DFT results

- [Si(C₂H₄NO₂)(OH)₃] (solvent: water), trigonal bipyramidal, singlet, ligand bound by 1 amine N and 1 carboxyl O; ligand, in any protonation state: glycinate: B3LYP-D4/C-PCM with no outer waters Si-O(carboxy) bond length 1.748 Å, r(Si–N_amine) 2.018 Å, shortest Si–O(hydroxide) distance 1.661 Å, Si–OH bond length (max) 1.697 Å